rock salt YbP, neutral Hᵢ, 32-site supercell, μ_P at the P-rich limit by OFR2 (remark: doubtful: it includes the strain energy of another functional's geometry) → E_form 0.72 eV
InBiNa₂Se₄ (P2/m), neutral Na_In, pure-element reservoirs, 32-atom supercell by HSE06 (remark: doubtful: it includes the strain energy of another functional's geometry) → E_form 1.39 eV
Au₄ScMg₂Sr (R3̄m), neutral V_Sr, pure-element reservoirs, 32-atom supercell by PBEsol → E_form 3.33 eV
CaCu3S3 (R-3), neutral S vacancy, 28-atom cell, from the pure elements by SevenNet-l3i5 (machine-learned potential) → E_form 1.40 eV
Ca2HgBr6 (C2/m), neutral Br vacancy (next to 2 Ca and 1 Hg), 27-atom cell, from the pure elements by PET-OMat-S+D3(BJ) (machine-learned potential) → E_form 2.76 eV
Ca2Pt4ZnSn3 (P-4m2), neutral Ca vacancy, 30-atom cell, from the pure elements by BEEF-vdW (remark: doubtful: it includes the strain energy of another functional's geometry) → E_form 2.61 eV
VMo4Ge3 (C2/c), neutral Mo vacancy, 32-atom cell, from the pure elements by PET-MAD-S 1.6 (machine-learned potential) → E_form 1.08 eV
Al₄RhLaSi₂ (P4/mmm), neutral V_Rh, pure-element reservoirs, 32-atom supercell by HSE06 (remark: doubtful: it includes the strain energy of another functional's geometry) → E_form 5.12 eV
NbAlCa₂O₆ (P2₁/c), neutral V_O (site 1 of 3), pure-element reservoirs, 40-atom supercell by MACE-MPA-0+D3(BJ) (machine-learned potential) → E_form 5.96 eV
Zn₂Rh₃Zr (P3̄m1), neutral V_Zn (site 1 of 3), pure-element reservoirs, 36-atom supercell by PET-OMat-S (machine-learned potential) → E_form 2.55 eV
K2TiWN4 (I-4), neutral K vacancy (site 1 of 2), 40-atom cell, from the pure elements by r2SCAN → E_form 3.04 eV
Sr8Pd5Au (I-4), neutral Au interstitial, 28-atom cell, from the pure elements by SevenNet-0 (machine-learned potential) (remark: doubtful: the cell, or its vacuum, may be too small for this result) → E_form -0.38 eV
Pd₄MgBa₂Sb₃ (P4̄m2), neutral Sb_Pd (site 1 of 3), pure-element reservoirs, 40-atom supercell by r2SCAN+SOC → E_form 1.55 eV
In₃PAsSb (Pmm2), neutral As_P (site 2 of 2), pure-element reservoirs, 24-atom supercell by TM → E_form -0.08 eV
HCuOF (P21/c), neutral O vacancy, 32-atom cell, from the pure elements by TM (remark: doubtful: it includes the strain energy of another functional's geometry) → E_form 3.62 eV
ordered HfS₁.₅Se₀.₅ (Pm), neutral Sᵢ, pure-element reservoirs, 24-atom supercell by r2SCAN+D3(BJ)-ATM → E_form 1.40 eV
PtSeTe (P3m1), neutral V_Te (site 4 of 4), pure-element reservoirs, 36-atom supercell by PET-OMat-S (machine-learned potential) (remark: doubtful: it includes the strain energy of another functional's geometry) → E_form 1.30 eV
CoCrTi₂ (P4/mmm), neutral Ti_Co, pure-element reservoirs, 32-atom supercell by BEEF-vdW (remark: doubtful: it includes the strain energy of another functional's geometry) → E_form 1.52 eV
beta-BiI (C2/m), neutral I vacancy (site 1 of 2), 24-atom cell, Bi-rich by PET-OMat-S+D3(BJ) (machine-learned potential) → E_form 1.03 eV
Ga₄Mn₃ (R3̄m), neutral V_Ga (11-fold site), 28-site supercell, μ_Ga at the Ga-rich limit by PET-OMat-S (machine-learned potential) → E_form 1.58 eV
SrAgCrSe3 (P21/m), neutral Se-on-Ag antisite, 24-atom cell, from the pure elements by PBEsol → E_form 1.46 eV
Zn₂CoLa₆ (P6̄2m), neutral V_La (14-fold site), pure-element reservoirs, 27-atom supercell by PBEsol → E_form 1.82 eV
HgCu₂SiSe₂Te₂ (Fmm2), neutral Hg_Si, pure-element reservoirs, 32-atom supercell by PET-OMAD-S (machine-learned potential) → E_form 0.77 eV
ordered Mg₀.₂₅Cd₀.₁₂₅Zn₀.₆₂₅O (R3m), neutral Cdᵢ, pure-element reservoirs, 48-atom supercell by HSE06 → E_form 3.85 eV